Simulation summary

t-ZrO2, C-on-O substitution by r2SCAN => Bader charge of the C atom in charge state +6 2.32 e, Bader charge of the C atom in charge state -2 -1.85 e
HfZrO4 (Cmmm, orthorhombic), C-on-Hf substitution by r2SCAN => Bader charge of the C atom in charge state +4 2.32 e, Bader charge of the C atom in charge state 0 2.34 e, Bader charge of the C atom in charge state -2 1.25 e
anatase (TiO2), C-on-O substitution by r2SCAN => Bader charge of the C atom in charge state +6 2.40 e, Bader charge of the C atom in charge state +4 1.18 e, Bader charge of the C atom in charge state -2 -1.36 e
alpha-quartz SiO2, C interstitial defect by r2SCAN => Bader charge of the C atom in charge state +4 2.29 e, Bader charge of the C atom in charge state +2 1.03 e, Bader charge of the C atom in charge state 0 -0.38 e, Bader charge of the C atom in charge state -1 -0.96 e, Bader charge of the C atom in charge state -2 -1.61 e
bare GaAs(110) surface, neutral C atom on As's site, slab model with a 1.35 nm² lateral cell by r2SCAN+rVV10 => Bader charge of the C atom (in the top atomic layer) -1.22 e, Bader charge of the C atom (in the second atomic layer) -1.45 e, Bader charge of the C atom (in the third atomic layer) -1.43 e, Bader charge of the C atom (in the fourth atomic layer) -1.43 e, Bader charge of the C atom (in the sixth atomic layer) -1.43 e
α-Ga2O3 (R-3c, rhombohedral), C-on-O substitution by r2SCAN => Bader charge of the C atom in charge state +4 1.19 e, Bader charge of the C atom in charge state +2 0.05 e, Bader charge of the C atom in charge state 0 -1.07 e, Bader charge of the C atom in charge state -1 -1.38 e, Bader charge of the C atom in charge state -2 -1.65 e